Simulation summary

Crystal & Symmetry & Method & Result \\
\hline
Zn$_{3}$HgTe$_{2}$Se$_{2}$ & Cm & Stillinger-Weber (force field) & G$_{H}$ 25.96 GPa; polycrystalline Young's modulus (Hill) 68.83 GPa; Γ-point frequency of the computational cell's topmost phonon branch 307.5 cm^-1; E$_{mix}$ (ref. HgZn$_{3}$Se$_{4}$ and HgZn$_{3}$Te$_{4}$, both Cm) 24.05 meV/atom; polycrystalline Poisson's ratio ν (Hill average) 0.326; polycrystalline longitudinal sound velocity 3.998 km/s \\
Al1 Ga1 In2 N8 Sc4 & Cm, #8 & PET-MAD-S 1.6+D3(BJ) (machine-learned potential) & G$_{H}$ 135.3 GPa; polycrystalline Young's modulus (Hill) 336.1 GPa; Γ-point frequency of the computational cell's topmost phonon branch 711.2 cm^-1; E$_{mix}$ (ref. Sc$_{4}$In$_{3}$AlN$_{8}$ and Sc$_{4}$Ga$_{3}$AlN$_{8}$, both Cm) 6.565 meV/atom; polycrystalline Poisson's ratio ν (Hill average) 0.242; polycrystalline longitudinal sound velocity 8.199 km/s \\